HSE06 on r2SCAN geometries run on InGaZnO4 with an amorphous structure, O atom (bonded to 1 In and 2 Ga; 2.30 Å from the defect) at interstitial H (charge +1; as a hydroxyl; nearest metals Ga at 2.4 Å, Zn at 2.5 Å, Zn at 2.7 Å, Zn at 2.8 Å and Ga at 2.9 Å) (remark: such values missed their lab check; a learned potential made the glass; includes a lasting rearrangement of the glass) finished: quadrupole coupling C_Q of ¹⁷O = 5.31 MHz
rev-vdW-DF2 run on solid Fe(C7H7O)2 (C7H7O has SMILES CC([O-])=C1C=CC=C1), molecular crystal, SG P21/c, 4 f.u./primitive cell (remark: this method missed its lab check on differences between like compounds) finished: change in zero-point energy on sublimation = -5.5 kJ/mol
r2SCAN+SOC run on hexagonal Lu5Ir3 (P63/mcm, hexagonal), at the r2SCAN equilibrium geometry finished: ballistic conductance per area (across the (0001) plane) = 0.219 ×10¹⁵ S/m², ballistic conductance per area (across the (10-10) plane) = 0.200 ×10¹⁵ S/m², ballistic conductance per area (across the (11-20) plane) = 0.198 ×10¹⁵ S/m², ballistic conductance per area (across the (10-11) plane) = 0.221 ×10¹⁵ S/m²
r2SCAN+rVV10 run on slab model of the orthorhombic Pca21 Hf0.5Zr0.5O2 (111) surface (free-standing, 5 cation layers), polar axis c, Hf and Zr in alternate planes, in-plane lattice relaxed, with areas as cut, with 1 × (OH⁻ added on the positive face and H⁺ added on the negative face) per 45 Å² cell (remark: not checked against measurements; sensitive to the arrangement of H) finished: vacuum level at the polarization's positive face minus that at its negative face = 0.11 eV, change in ionisation energy from the bare film (from the bulk band edge, mean of both faces) = -0.76 eV
HSE06-D3(BJ)//r2SCAN+rVV10 run on a-Si3N4 (F: 4.3 nm⁻², NH: 4.3 nm⁻²), reaction N-H* + Hf(NMe2)4 → N-Hf(NMe2)3* + HNMe2 (Hf(NMe2)4 = tetrakis(dimethylamido)hafnium), in-plane cell area 1.16 nm² (remark: not checked against measurements; its edge-sharing tetrahedra may be unusually reactive; one patch of a glass that a learned potential made; the slab has a lower form) finished: reaction energy (from the separated reactants to the adsorbed products) = -1.95 eV, reaction energy (from the separated reactants to the separated products) = -1.11 eV, desorption energy of the gaseous product = 0.85 eV
a collision-limit estimate on ωB97M-V//PBE0-D3(BJ) with Lindemann falloff run on gas-phase reaction AlH2Cp → AlH2 + Cp (remark: not checked against measurements) finished: log10 of an upper bound on the rate constant in s⁻¹ (300 °C, in 100 Pa of N2) = -12.9
PBEsol ΔSCF on HSE06 geometries run on amorphous HfO2 on amorphous Al2O3, O atom (bonded to 1 Al at 1.82 Å and 2 Hf at 2.07 to 2.17 Å; 1.6 Å from the defect's centre; 1.3 Å into the amorphous HfO2 from the interface) at an O vacancy (charge +1; spin moment 1 μB; 1.7 Å into the amorphous HfO2 from the interface) in a stack (remark: atoms' shifts narrowly missed their lab check; one small model of the interface; the mean of any spin-split line; includes a wider rearrangement of the stack; the carrier is trapped on other atoms nearby) finished: core-level O 1s binding-energy shift (relative to the mean line inside the amorphous HfO2 without the defect) = 0.36 eV
ωB97M-V without VV10//ωB97X-D3(BJ) run on gaseous GaMe(hfac), name: (hexafluoroacetylacetonato)(methyl)gallium finished: dipole moment = 5.35 D
DD-RSH-CAM run on rock-salt MgO, vanadium replacing magnesium finished: distance from the V atom to its nearest neighbour, O (charge +3) = 1.86 Å, displacement of the V atom from the lattice site (charge +3) = 0.00 Å, distance from the V atom to its nearest neighbour, O (charge +2) = 1.88 Å, displacement of the V atom from the lattice site (charge +2) = 0.00 Å, distance from the V atom to its nearest neighbour, O (charge +1) = 2.03 Å, displacement of the V atom from the lattice site (charge +1) = 0.00 Å
LAK run on Hf2CuSi4 (Cmcm), r2SCAN structure, axes c < a < b finished: mean Fermi velocity = 6.11 ×10⁵ m/s
r2SCAN+rVV10 run on indium-doped wurtzite Al0.75Sc0.25N (4.17% of cation sites), zero pressure, one Al34Sc12In2N48 SQS finished: density = 3.575 g/cm³, effective polar phonon frequency (perpendicular to c) = 616 cm-1, effective polar phonon frequency (along c) = 514 cm-1
HISS run on N on C's site with added H near the interface of SiO2 on 4H-SiC(11-20), depth 2.4 Å in 4H-SiC, interface 1 (remark: one site in one model; the passivant doesn't stay bonded at the defect; not checked against measurements) finished: binding energy (positive if bound) relative to a free H atom (charge 0 before and after) = 3.11 eV, binding energy (positive if bound) relative to a free H atom (Fermi level at mid-gap of 4H-SiC) = 3.06 eV, binding energy (positive if bound) relative to a free H atom (Fermi level at the CBM of 4H-SiC) = 1.84 eV